First-principles data

Compound & Space group & Case & Functional & Remark & Result \\
\hline
α-quartz SiO2 & P3221 & Al on Si's site next to As on Si's site, in its lowest form at each charge & DD-r2SCAN & the pair may not be bound; not checked against measurements & defect relaxation volume in charge state -2 at EF = E_VBM 26.5 Å3; ΔV_rel (q = -2, EF = EC) -14.9 Å3; dE_f/dε_∥ ((001) biaxial strain, tension positive, charge state -2, EF = E_VBM) -77 meV/%; strain derivative of the defect formation energy for uniaxial stress along [100] (tensile strain positive), charge state -2, EF at the VBM, minimum over defect orientations -56 meV/%; max. dE_f/dε over orientations (uniaxial stress ∥ [100], tensile ε > 0, q = -2, EF = E_VBM) -11 meV/% \\
clean SnO2(110) (rutile) & - & reaction Sn(SCH3)2* + CH3SH(g) → Sn(SCH3)3* + H* (on O) at a top Sn atom (originally bonded to 5 O), 1.29 nm² cell & r2SCAN+rVV10 & not checked against measurements; a state may be metastable; sensitive to the slab's thickness & reaction energy of the ligand's uptake -0.82 eV \\